Computed values

Pb3MgS3Se in R3m, No. 160, Mg_Pb[0] (site 1 of 3), 32-atom cell | DD-RSH-CAM | computed max. energy gap near EF 0.921 eV | computed ε(lowest unoccupied) − ε(highest occupied) 0.921 eV
CaTiF6 (calcium hexafluorotitanate) in C2/m, No. 12, Y_Ca, 1 in 4 | DD-r2SCANH (remark: doubtful: the k-mesh, or the interpolation on it, may be too coarse) | computed max. energy gap near EF 6.950 eV | computed ε(lowest unoccupied) − ε(highest occupied) 0.000 eV
CsGaH4 in Pnma, neutral Cs interstitial, 48-atom cell | HSE06 | computed max. energy gap near EF 5.413 eV | computed ε(lowest unoccupied) − ε(highest occupied) 0.116 eV | maximum local spin moment 0.038 μB
ordered Hg0.6Zn0.4Se in Cm, No. 8 | HLE16 | computed max. energy gap near EF 0.777 eV | computed ε(lowest unoccupied) − ε(highest occupied) 0.777 eV
In2GaAlN4 in P-42m, neutral Al-on-Ga antisite, 32-atom cell | PBEsol | computed max. energy gap near EF 0.824 eV | computed ε(lowest unoccupied) − ε(highest occupied) 0.824 eV
chalcopyrite copper gallium sulfide in I-42d, No. 122, Ge_S, 1 in 16 | HSE06 | computed max. energy gap near EF 0.706 eV | computed ε(lowest unoccupied) − ε(highest occupied) 0.000 eV [experiment: undoped CuGaS2 (I-42d): band gap = 2.43 eV]
ordered In0.5Ga0.5S0.75Te0.25 in P3m1, No. 156 | r2SCAN | computed max. energy gap near EF 0.755 eV | computed ε(lowest unoccupied) − ε(highest occupied) 0.755 eV
Cd4SeTe3 in P-4m2, neutral Se vacancy, 32-atom cell | HSE06 | computed max. energy gap near EF 1.704 eV | computed ε(lowest unoccupied) − ε(highest occupied) 1.704 eV